* SbAsSeS₂ (P2₁/c): r2SCAN+D4 magnetization M 0.00 μ_B/atom
* ThTi2O6 (C2/c), no spin: HSE calculated bandgap energy 4.97 eV